Task: estimate the PBEsol result for Nb2MoIrO8 (Imm2).
Answer: DOS near EF (about ±0.4 eV) 0.307 states/eV per atom, spin polarization around the Fermi energy 19.63 % and maximum site-projected spin moment 0.600 Bohr magnetons

Q: What does PET-OMat-S (machine-learned potential) give for vanadium carbide (V₃C) (No. 62)?
A: The lowest zone-center optical phonon frequency (negative if imaginary) is 109.6 cm⁻¹.

Task: estimate the r2SCAN result for Fe6SiGe (P4/mmm) (spins ferromagnetic).
Answer: magnetization M 1.61 μ_B/atom

Q: What does LDA give for strontium calcium bromide (Sr₂CaBr₆) (No. 12)?
A: The computed lowest direct bandgap is 3.929 eV.

Q: What does rev-vdW-DF2 give for Hf3TiS8 (R-3m)?
A: The computed energy band gap is 0.48 eV.

Q: What does PBEsol give for yttrium tantalum niobium oxide (Y₂TaNbO₈) (No. 2)?
A: The orientationally averaged effective hole mass (harmonic average) is 1.764 mₑ.

Task: estimate the PET-OMat-S (machine-learned potential) result for the Pt-Cu-Mn compound Pt₂Cu₂Mn (No. 166) (remark: not the ground state).
Answer: ΔHf 0.02 eV atom⁻¹

Task: estimate the rVV10 result for HfTiTe4 (P-1).
Answer: DOS near EF (about ±0.4 eV) 0.483 states/eV per atom, Hill-averaged shear modulus GH 18.70 GPa, VRH Young's modulus 46.79 GPa, frequency of the highest optical mode at Γ in the computed cell 230.0 cm⁻¹, total-energy difference E − E(ordered P2/m) -0.613 meV/atom and Voigt-Reuss-Hill Poisson ratio ν_VRH 0.251